At the DFT-r2SCAN level, heavily tantalum-doped β-Ga₂O₃ (C2/m) with dopants occupying 8.33% of the gallium sites (3.2×10²¹ atoms/cm³) (neutral dopants periodically arranged on Cs sites with 6-fold oxygen coordination, undoped lattice constants from r2SCAN, SOC omitted) (remark: not checked against measurements; dopant states pin the Fermi level, so the carrier count is an estimate) shows a fraction of the conduction band edge state on tantalum of 8.0 % and an Ec(minority spin) − Ec(majority spin) of 0.116 eV.